{"formula": "zircon-type hafnium(IV) silicate", "case": "defect pair of an Y-for-Hf substitution and a P-for-Si substitution (Y_{Hf}–P_{Si}), charge -1, spin 1/2, about C1 symmetry, nucleus: Y with 8 O at 2.22 to 2.41 Å, part of the defect, 3.79 Å from the atom with the most spin", "xc": "HSE", "remark": "this charge is never the stable one; the isotropic part lacks core polarization", "smallest-magnitude principal component of A(⁸⁹Y) [MHz]": -0.90, "intermediate-magnitude principal component of A(⁸⁹Y) [MHz]": -0.93, "largest-magnitude principal value of the ⁸⁹Y hyperfine tensor [MHz]": -1.22}